NiCu$_2$Ag (P4/mmm), using the NiCu$_2$Zn cell parameters by PBE -> resistivity–mean free path product in the basal plane 8.062 10⁻¹⁶ Ω m², ρ$_{0λ}$ along c 8.106 10⁻¹⁶ Ω m²
TaSe2 (R-3m) by PBE+D3(BJ) -> resistivity–mean free path product in the basal plane 10.73 10⁻¹⁶ Ω m², ρ$_{0λ}$ along c 42.06 10⁻¹⁶ Ω m², E − E_2H 21.10 meV/atom
hexagonal nickel antimonide by PBEsol -> resistivity–mean free path product in the basal plane 9.453 10⁻¹⁶ Ω m², ρ$_{0λ}$ along c 10.37 10⁻¹⁶ Ω m²
RuMo (P-6m2), on the lattice of RuIr by LDA -> resistivity–mean free path product in the basal plane 5.018 10⁻¹⁶ Ω m², ρ$_{0λ}$ along c 6.431 10⁻¹⁶ Ω m²
TiNbCN (R3m), using the ZrNbCN cell parameters by PBEsol -> resistivity–mean free path product in the basal plane 7.688 10⁻¹⁶ Ω m², ρ$_{0λ}$ along c 14.71 10⁻¹⁶ Ω m²
WNiCuAl (P4mm) by PBE -> resistivity–mean free path product in the basal plane 8.874 10⁻¹⁶ Ω m², ρ$_{0λ}$ along c 16.35 10⁻¹⁶ Ω m²
hcp potassium (P6$_3$/mmc) by PBEsol -> resistivity–mean free path product in the basal plane 21.71 10⁻¹⁶ Ω m², ρ$_{0λ}$ along c 21.74 10⁻¹⁶ Ω m², ΔE vs. BCC 2.11 meV/atom
HfTiCN (P4/mmm), on the lattice of HfZrCN by PBEsol -> resistivity–mean free path product in the basal plane 11.58 10⁻¹⁶ Ω m², ρ$_{0λ}$ along c 10.09 10⁻¹⁶ Ω m²
NiCu2Al (R3m) by PBEsol -> resistivity–mean free path product in the basal plane 8.863 10⁻¹⁶ Ω m², ρ$_{0λ}$ along c 11.26 10⁻¹⁶ Ω m²
WNbC (R3m), on the lattice of WMoC by PBEsol -> resistivity–mean free path product in the basal plane 7.146 10⁻¹⁶ Ω m², ρ$_{0λ}$ along c 7.354 10⁻¹⁶ Ω m²
LaCu2 (P6/mmm), at 4.5 GPa by PBEsol -> resistivity–mean free path product in the basal plane 9.301 10⁻¹⁶ Ω m², ρ$_{0λ}$ along c 14.71 10⁻¹⁶ Ω m²
CaCuS2 (P4/mmm) by PBE -> resistivity–mean free path product in the basal plane 13.98 10⁻¹⁶ Ω m²
AgCuPt (P3m1) by PBEsol -> resistivity–mean free path product in the basal plane 7.722 10⁻¹⁶ Ω m², ρ$_{0λ}$ along c 12.58 10⁻¹⁶ Ω m²
Ti2Pd (I4/mmm), on the lattice of Hf2Pd by PBE -> resistivity–mean free path product in the basal plane 12.35 10⁻¹⁶ Ω m², ρ$_{0λ}$ along c 13.26 10⁻¹⁶ Ω m²
PtSb (P63/mmc), on the lattice of NiSb by PBE -> resistivity–mean free path product in the basal plane 10.49 10⁻¹⁶ Ω m², ρ$_{0λ}$ along c 10.64 10⁻¹⁶ Ω m²
InAuPdSn (P3m1) by PBEsol -> resistivity–mean free path product in the basal plane 8.204 10⁻¹⁶ Ω m², ρ$_{0λ}$ along c 13.57 10⁻¹⁶ Ω m²